Simulation summary

crystal  observed  method  enthalpy of formation [eV per atom]
gamma-MoC  formation enthalpy -8.4 kJ/mol, or -0.0435 eV/atom (simple hexagonal, 298 K)  WC  -0.23